* monoclinic (P21/c) ZrO2 with La on 6.25% of the cation sites and H on 3.12% of the anion sites, stress-free, one quasi-random Zr30La2O62H2 cell: r2SCAN+rVV10 mean Born effective charge of La 4.21 e, mean Born effective charge of Zr 5.28 e, mean Born effective charge of O -2.66 e, mean Born effective charge of H -0.95 e
* bare Si(100) p(2×2) surface with tilted dimers, surface Si atom (bonded to 3 Si, and to Si of the adsorbate; 0.2 Å below the adsorbate-free surface's top heavy atom) beside reacted SiMe3(NHSiMe3) (split into C3H9Si (on Si) and C3H10NSi (on Si)), surface coverage 0.85 nm⁻²: r2SCAN+rVV10 (remark: other products may be lower) shortest bond length Si-Si 2.36 Å, longest bond length Si-Si 2.45 Å, bond length Si-Si (to the adsorbate) 2.36 Å
* non-crystalline Al2O3 carrying 7.2 fluorine atoms per nm² of surface, surface Al atom (bonded to 2 F and O, and to F of the adsorbate; 0.1 Å above the adsorbate-free surface's top heavy atom) beside reacted SiF4 (split into F3Si (on Al, F and O) and F (on Al)), surface coverage 0.90 nm⁻²: HSE06 ΔSCF on r2SCAN+rVV10 geometries (remark: its lab check passed, but had no case like this; one small patch, and a learned potential made the glass; the surface is metastable, as it has a lower form; its calibration, in a metal, may not carry over; other products may be lower) core-level Al 2p3/2 binding energy (from the vacuum level of the adsorbate-free surface, calibrated to one measured line) 81.10 eV
* clean (-111)-oriented monoclinic ZrO2 surface, surface Zr atom (bonded to 6 O, and to N of the adsorbate; 0.9 Å below the adsorbate-free surface's top heavy atom; one of 3 alike) beside the adsorbed product of the step Hf(NMe2)4 → Hf(NMe2)3* + NMe2*, surface coverage 0.75 nm⁻²: r2SCAN on r2SCAN+rVV10 geometries (remark: the product may have lower forms) Bader charge of Zr (ground state) 2.61 e, Bader charge of Zr (with the core hole, counting its charge) 2.62 e, range of the initial-state Zr 3d5/2 shifts over the like atoms (highest less lowest) 0.23 eV
* orthorhombic N2OSi2 (space group Cmc21), Si vacancy, spin-polarized, total moment 0 μB at charge state 0 and 1 μB at charge state -1, not the lowest-energy structure but a metastable one at charge state -1: r²SCAN (remark: one charge is never the lowest (negative U); such values missed their lab check) relaxation energy (charge 0, from the geometry of charge -1) 1.03 eV, Huang Rhys factor (charge 0, from the geometry of charge -1) 15, effective phonon energy (charge 0, along the 0/-1 configuration coordinate) 61 meV, relaxation energy (charge -1, from the geometry of charge 0) 1.09 eV, Huang Rhys factor (charge -1, from the geometry of charge 0) 16, effective phonon energy (charge -1, along the 0/-1 configuration coordinate) 61 meV
* α-cristobalite SiO2(101) with 4.9 single silanols per nm², etch step (*O)3Si(CF3) + HF(g) → (*O)3SiF + CHF3(g) (HF replacing CF3), 1.63 nm² cell: transition-state theory on HSE06-D3(BJ)//r2SCAN+rVV10 with a CCSD(T) cluster correction (remark: r2SCAN+rVV10 missed its lab check on barriers) log10 of the rate of crossing the barrier in s⁻¹ (from the gas at 1 Torr, per free site, 250 °C) -16.9, log10 of the rate of crossing the barrier in s⁻¹ (from the gas at 1 Torr, per free site, 600 °C) -8.9, log10 of the rate constant of crossing the barrier in s⁻¹ (from the adsorbed state, 25 °C) -31.7, log10 of the rate constant of crossing the barrier in s⁻¹ (from the adsorbed state, 250 °C) -12.4, log10 of the rate constant of crossing the barrier in s⁻¹ (from the adsorbed state, 600 °C) -2.2
* reduced-density amorphous InGaZnO4 (ρ = 5.24 g cm⁻³), O atom (bonded to 1 In, 1 Ga and 2 Zn at 1.85 to 2.11 Å), pristine, quenched model 1: LAK on r2SCAN geometries (remark: such values missed their lab check; a learned potential made the glass) quadrupole coupling C_Q of ¹⁷O 2.90 MHz
* solid Zr(hmds)(C5H5)Cl2, hypothetical molecular crystal, P-1, primitive cell containing 2 f.u., structure prototype: the Ti analog: rev-vdW-DF2 (remark: this method missed its lab check on differences between like compounds; this functional's sublimation energies depend on the pseudopotentials) static sublimation energy (no vibrations) 122.6 kJ/mol, sublimation enthalpy at 298 K (estimated as the static energy minus 2RT) 117.6 kJ/mol, energy to separate the crystal into unrelaxed molecules 127.2 kJ/mol, energy change of a free molecule on relaxing from its shape in the crystal -4.7 kJ/mol
* gas-phase oxidative addition Mo(CH2CHCH2)Cp(CO) + HCl → MoH(CH2CHCH2)CpCl(CO): PBE0-D3(BJ)//ωB97X-D3(BJ) (remark: the same calculation in ωB97M-V missed its lab check on transition metals' reaction enthalpies; a species has a lower, rearranged form) reaction enthalpy at 298 K -129.3 kJ/mol
* a free-standing (100) film of 6 cation layers cut from polar orthorhombic (Pca21) HfO2, polar axis c, with 1 HF taken up on each face per 25 Å² cell: HSE06 on r2SCAN+rVV10 geometries (remark: not checked against measurements; sensitive to the arrangement of H; the k-mesh can miss a band edge) ionisation energy (mean of both faces) 8.79 eV, electron affinity (mean of both faces) 2.67 eV, theoretical band gap (counting any surface states) 6.12 eV
* Al-doped monoclinic HfO2 (P21/c) with Al on 6.25% of cation sites and charge-compensating vacancies on 1.56% of O sites, coherent with the (111) plane of the polar phase at -2% biaxial strain, in its own most stable orientation, one SQS supercell (Hf30Al2O63): r2SCAN+rVV10 (remark: not checked against measurements; the monoclinic phase is strongly distorted) mean static permittivity (at fixed strain) 20.1, static permittivity normal to the film (at fixed strain, with its long axis at about 55° to the film's normal, its twofold axis at about 55° to the film's normal and the normal within its acute angle) 18.6, mean optical permittivity 4.48, lowest principal static permittivity (at fixed strain) 14.4, middle principal static permittivity (at fixed strain) 19.8, highest principal static permittivity (at fixed strain) 26.2
* pristine C54 TiSi2(001), Si atom (in C8H21N2Si; bonded to H and 2 N, and to Si of the surface) of reacted SiH2(NHtBu)2 (split into C8H21N2Si (on Si and Ti) and H (on Si)), surface coverage 0.64 nm⁻²: r2SCAN+rVV10 (remark: the thin slab distorts; the surface is metastable, as it has a lower form; other products may be lower) bond length Si-H 1.49 Å, bond length Si-N 1.81 Å, bond length Si-Si (to the surface) 2.30 Å, height above the adsorbate-free surface's top heavy atom 2.1 Å
* polar orthorhombic (Pca21) ZrO2 with Sc on 12.5% of the cation sites and Nb on 12.5% of the cation sites, stress-free, one quasi-random Zr24Sc4Nb4O64 cell, uniform polarization reversal through the tetragonal structure: r2SCAN+rVV10 mean travel of the anions relative to the cations 0.569 Å, effective charge of an anion over its travel -1.99 e
* amorphous gallium-zinc oxide (5:1 Ga:Zn), O atom (bonded to 2 Ga and 1 Zn at 1.83 to 1.96 Å), pristine, quenched model 1: r2SCAN with semicore states (remark: such values missed their lab check; a learned potential made the glass) quadrupole coupling C_Q of ¹⁷O 4.86 MHz
* N substituting for O in an orthorhombic Hf0.5Zr0.5O2 capacitor with W(001) electrodes, site bound to 1 Hf and 2 Zr in the o-Hf0.5Zr0.5O2 layer, 9.0 Å away from the electrode's terminating plane at interface 2, defect density 7.5 × 10¹³ cm⁻²: LAK (remark: one site in one model; includes a wider rearrangement of the stack; not checked against measurements) formation energy at the electrode's Fermi level (against N2 molecules and O2 molecules) 3.64 eV
* gas-phase abstraction from TiI4 by SiCl3 to form TiI3 and SiCl3I: collision theory for hard spheres 5 Å across (remark: not checked against measurements; no saddle was found, and the real rate may be far lower) log10 of an upper bound on the rate constant in cm³ molecule⁻¹ s⁻¹ (100 °C, high-pressure limit) -9.7, log10 of an upper bound on the rate constant in cm³ molecule⁻¹ s⁻¹ (200 °C, high-pressure limit) -9.6, log10 of an upper bound on the rate constant in cm³ molecule⁻¹ s⁻¹ (300 °C, high-pressure limit) -9.6, log10 of an upper bound on the rate constant in cm³ molecule⁻¹ s⁻¹ (400 °C, high-pressure limit) -9.5
* Si32P4O74 supercell representing PSG with Si/P = 8, one CH4 molecule, static structure, most stable location in one simulation box, center-to-nearest-atom distance in undisturbed glass: 3.27 Å, shortest contact: H···O 2.67 Å: r2SCAN+rVV10 (remark: the glass is a bond-switching model) harmonic wavenumber of the guest with the glass held still (13th highest mode) 130 cm-1, harmonic wavenumber of the guest with the glass held still (14th highest mode) 100 cm-1, harmonic wavenumber of the guest with the glass held still (15th highest mode) 70 cm-1
* gaseous SiF2(OtBu)⁺, cation of: (tert-butoxo)difluorosilicon: ωB97M-V//ωB97X-D3(BJ) ground-state spin multiplicity 1
* cubic AlP (space group F-43m), 60° perfect dislocation, Burgers vector 1/2⟨110⟩, line along ⟨110⟩, glide plane (111), core structure: shuffle set, with a fivefold column, dipole array with cores 18 Å apart: r²SCAN (remark: not checked against measurements) shortest Al-P bond (at the P core) 2.27 Å, longest Al-P bond (at the P core) 2.80 Å
* gas-phase dissociative ionization e⁻ + W(C2Me2)(CO)4 → W(CO)4 + MeC≡CMe⁺ + 2 e⁻, C2Me2: 2-butyne: PBE0-D3(BJ)//ωB97X-D3(BJ) (remark: not checked against measurements) thermochemical threshold energy at 0 K 11.65 eV
* amorphous indium-zinc oxide (1:2 In:Zn), In atom (with a share of the trapped electrons; neighbours O at 2.15, 2.21, 2.24 and 2.62 Å; nearest metal Zn at 2.62 Å; 3.01 Å from the defect) at interstitial H (charge -1; as a hydroxyl; nearest metals Zn at 2.3 Å, Zn at 2.6 Å, Zn at 2.6 Å, Zn at 2.6 Å and Zn at 2.7 Å): HSE06 on r2SCAN geometries (remark: such values missed their lab check, which had only other elements; a learned potential made the glass; it may ionize in a larger cell; metals trap two of the electrons, and in HSE06 such forms are almost never as stable as charge +1) quadrupole coupling C_Q of ¹¹⁵In -257 MHz, field-gradient asymmetry η 0.58
* an interstitial H2 molecule in amorphous In-Ga-Zn oxide (In:Ga:Zn = 2:2:1), mean over sites beside voids: HISS (remark: a learned potential made the glass; not checked against measurements) lowest single-hop barrier (charge 0, H2 moves to another place) 0.73 eV, lowest single-hop barrier (charge 0, from H2 to one H on metal and a hydroxyl) 0.79 eV
* polar o-HfO2 with 18.8% of the cations replaced by Nd and 4.69% of the O sites left vacant as compensation, unstressed, disorder represented by a single Hf26Nd6O61 quasirandom cell: r2SCAN+rVV10 (remark: the polar phase is strongly distorted) effective coordination number of Nd 6.9, mean bond length of Nd 2.381 Å, effective coordination number of Hf 6.5, mean bond length of Hf 2.129 Å, effective coordination number of O 3.3, mean bond length of O 2.152 Å
* unpassivated clean InP(110) surface, reaction CBr4(g) → CBr3* + Br* (dissociative adsorption; CBr3 goes to the P atom and Br to the In atom) at two top atoms that surface each other across a trough (bare In and bare P), 1.47 nm² supercell: transition-state theory on RPBE//r2SCAN+rVV10 (remark: r2SCAN+rVV10 missed its lab check on barriers; its electronic state is in doubt) log10 of the rate of crossing the barrier in s⁻¹ (from the gas at 1 Torr, per free site, 400 °C) -6.0, log10 of the rate of crossing the barrier in s⁻¹ (from the gas at 1 Torr, per free site, 550 °C) -4.5, log10 of the rate of crossing the barrier in s⁻¹ (from the gas at 1 Torr, per free site, 700 °C) -3.3
* amorphous phase of In-Ga-Zn-O with 2:1:1 cation stoichiometry, O atom (bonded to 1 In, 1 Ga and 1 Zn; 3.27 Å from the defect) at interstitial H (charge +1; as a hydroxyl; nearest metals In at 2.6 Å, In at 2.7 Å, In at 2.7 Å, Zn at 2.8 Å and Ga at 3.2 Å): LAK on r2SCAN geometries (remark: such values missed their lab check; a learned potential made the glass) quadrupole coupling C_Q of ¹⁷O 5.57 MHz
* amorphous phase of In-Ga-Zn-O with 2:1:3 cation stoichiometry, O atom (neighbours Ga at 1.85 Å (which has 3 O), Zn at 1.90 Å (3 O), Zn at 1.97 Å (4 O); 3.13 Å from the defect) at an O vacancy (charge +1; the missing O was bonded to 1 Ga and 2 Zn; nearest metals Ga at 1.7 Å, Zn at 2.0 Å, Zn at 2.1 Å, Zn at 3.0 Å and Ga at 3.5 Å): LAK on r2SCAN geometries (remark: a learned potential made the glass; this form is never the stable one in HSE06) net s spin on the atom (in its PAW sphere) 0.005 electrons, net p spin on the atom (in its PAW sphere) 0.064 electrons
* interstitial oxygen just below the silicon-terminated (10-12) surface of NbSi2, adsorbate density 4.9 O nm⁻² (5/cell), lowest-energy subsurface position of the weakest-bound atom for depths down to 2.15 Å, remaining adsorbates on the surface: rev-vdW-DF2 largest displacement of a host atom (in the cell, from all its O atoms together) 0.92 Å, strain energy of the host lattice (in the cell, from all its O atoms together) 2.43 eV
* AlN in the flat-layer P6_3/mmc-type hexagonal structure (planarity imposed), 8.33% of cation sites occupied by Sc, lattice-matched in plane to wurtzite (0001), biaxially strained by -3%, one SQS supercell (Al44Sc4N48): HSE06 on r2SCAN+rVV10 geometries (remark: not checked against measurements) energy relative to the wurtzite film 637.7 meV per formula unit
* aqueous-phase Ge–H bond breaking by the OH⁻ ion in GeH(GeH3)2-H (a molecular model of germanium), 4 extra explicit H2O, [etchant] = 1 M, direct, adduct-free alternative to the lowest pathway found: r2SCAN-D4/SMD//B3LYP-D4 (remark: this method missed its lab check; ωB97M-V's barriers for Ge and SiGe are far above those from measured etch rates) Gibbs energy barrier at 25 °C (largest rise from the reactants or any minimum reached first) 119.6 kJ/mol
* reaction of HF2⁻(aq) with the low-k SiOCH model cluster Si(CH3)2(OH)-CH3 that cleaves the Si–C bond, 3 further explicit waters, etchant at 1 mol/L, an alternative to the lowest path found, dissociative path: ωB97M-V/SMD//B3LYP-D4 (remark: this method missed its lab check; rough, as a constrained structure stands in for a saddle) Gibbs energy barrier at 25 °C (largest rise from the reactants or any minimum reached first) 177.1 kJ/mol
* bare Mo(110), reaction C5H7O2* + H2O → Hacac + OH* at a full inhibitor layer of acetylacetone (enol) (bound by Hacac → C5H7O2* + ½ H2; 3.3 per nm²), 1.54 nm² cell: optB88-vdW//r2SCAN+rVV10 (remark: r2SCAN+rVV10 missed its lab check on layers' densities and losses; the reference surface relaxed to a lower form) reaction energy (from the separated reactants to the adsorbed products) 0.18 eV, reaction energy (from the separated reactants to the separated products) 1.57 eV, reaction energy (from the separated reactants to the separated products, with the surface annealed) 0.86 eV, desorption energy of the gaseous product 1.40 eV
* the reaction cyclo[CCCHCHCHCH]* → CCHCHCHCHC* on Ru(10-15): optB88-vdW//rev-vdW-DF2 (remark: not checked against measurements) reaction energy (each species adsorbed separately) -0.60 eV